DFT-PBEsol run on NiPd3Mn2 in C2/m, no. 12 finished: net magnetization = 1.51 μ_B/atom
DFT-PBEsol run on Ni3Pd2Cu in P-3m1, at 3 GPa finished: net magnetization = 0.36 μ_B/atom
DFT (LDA) run on AlMn2B2 MAB phase, +2.4% biaxial strain in the (100) plane, other dimensions held finished: net magnetization = 0.20 μ_B/atom
DFT (LDA) run on V2Sn2PtS10 in P-3m1, no. 164 finished: net magnetization = 0.14 μ_B/atom
HISS run on Pd9FeMn2 in P-3m1, no. 164 finished: net magnetization = 1.21 μ_B/atom
r2SCAN+D3(BJ) run on Nb2SnVS8 in Pmm2 (remark: doubtful) finished: net magnetization = 0.21 μ_B/atom
DFT-PBEsol run on Ba2RuNbO6 in I4/mmm finished: net magnetization = 0.10 μ_B/atom
PBEsol+SOC run on Ga5CoU in P4/mmm, no. 123 finished: net magnetization = 0.00 μ_B/atom
DFT-PBEsol run on CuNi3Fe2 in P4/mmm, no. 123, -1.5% biaxial strain in the (110) plane finished: net magnetization = 1.10 μ_B/atom
DFT-PBEsol run on B19 AuTi, -1.5% uniaxial strain along [010] finished: net magnetization = 0.25 μ_B/atom
LAK run on hexagonal Mn3Ge in P6_3/mmc, no. 194, +0.75% uniaxial strain along [0001] finished: net magnetization = 2.69 μ_B/atom [expt.: unstrained Mn3Ge (D0_22, I4/mmm): saturation moment per atom 0.23 μB (298 K, composition Mn3.4Ge)]
DFT-r2SCAN run on Mn8ZnCo3O16 in P-4m2, no. 115 finished: net magnetization = 0.11 μ_B/atom
DFT-r2SCAN run on tetragonal ErOCl (remark: doubtful: the cell isn't fully relaxed) finished: net magnetization = 1.00 μ_B/atom
PBE+U run on Sn3Pd2Gd in Pbcm, no. 57 finished: net magnetization = 0.00 μ_B/atom
DFT (LDA) run on Pd2PtFe2Mn in C2/m, no. 12, on the lattice of MnFe2PtNi2 finished: net magnetization = 1.37 μ_B/atom
DFT (LDA) run on Ni2Co5Si2Ge2 in P3m1, no. 156 finished: net magnetization = 0.00 μ_B/atom
DFT-HSE06 run on α-MnMoO4-type VCrO4, at 4.5 GPa finished: net magnetization = 0.50 μ_B/atom
HSE12s run on TaNi2ScO6 in R3, no. 146 finished: net magnetization = 0.00 μ_B/atom
DFT-r2SCAN run on CoOF in P41212, on the lattice of TiOF finished: net magnetization = 1.33 μ_B/atom
DFT-r2SCAN run on Pd2Co5Fe3 in P3m1, no. 156 finished: net magnetization = 1.83 μ_B/atom
PBEsol+SOC run on Mn3WTi2 in P4/mmm, no. 123 finished: net magnetization = 0.10 μ_B/atom
DFT-PBEsol run on Mn2IrCo2PdGa2 in P-4m2 finished: net magnetization = 1.13 μ_B/atom
SOGGA run on Ir3Co3Cr2 in Fmmm, no. 69, +0.75% uniaxial strain along [100] (remark: doubtful) finished: net magnetization = 0.10 μ_B/atom
PBEsol+SOC run on AlPdGd in Pnma, no. 62 finished: net magnetization = 2.36 μ_B/atom
N12-SX run on Mn3CrTe8 in R-3m, no. 166 finished: net magnetization = 0.96 μ_B/atom
DFT-HSE06 run on Ni2NpSi2 in I4/mmm, no. 139, +1.5% biaxial strain in the (110) plane finished: net magnetization = 0.02 μ_B/atom
DFT-HSE06 run on RuAgRbCl6 in P312, no. 149 finished: net magnetization = 0.22 μ_B/atom
DFT-PBEsol run on Al2CoPt2MnTi2 in C222, no. 21, P-4m2 order finished: net magnetization = 0.14 μ_B/atom
DFT-PBEsol run on Ni2Pt3Co2 in R3m, no. 160 finished: net magnetization = 0.82 μ_B/atom
PBEsol+SOC run on Co2YBaO5 in P4/mmm, no. 123, spins alternating (001) planes finished: net magnetization = 0.00 μ_B/atom
DFT-r2SCAN run on Fe3YBa2O8 in P4/mmm, no. 123 finished: net magnetization = 1.03 μ_B/atom
N12 run on Pt5Fe in Cmmm, no. 65, spins ferromagnetic finished: net magnetization = 0.79 μ_B/atom